DFT results

compound & system & theory & remark & Arrhenius activation energy of the reaction from the adsorbed state (250 °C) [eV] & log10 of the rate constant of the reaction from the adsorbed state in s⁻¹ (250 °C) & log10 of the reverse rate constant in s⁻¹ (250 °C) & log10 of the reaction probability per collision (250 °C) \\
\hline
a-SiO$_{2}$ with a surface OH coverage of 4.1 per nm² & reaction O-H* + Mo(NMe2)4 → O-Mo(NMe2)3* + HNMe2 (Mo(NMe2)4 = tetrakis(dimethylamido)molybdenum) at a full inhibitor layer of (dimethylamino)trimethylsilane (bound by SiMe3(NMe2) + H* → SiC3H9* + C2H7N; 2.8 per nm²), at a gas pressure of 10 Pa, in a 1.45 nm² simulation cell & transition-state theory on rev-vdW-DF2//r²SCAN+rVV10 & not checked against measurements; from a constrained structure, not a true saddle; one patch of a glass that a learned potential made; the slab has a lower form; with estimated vibrations & 2.71 & -16.3 & 6.2 & -31.9 \\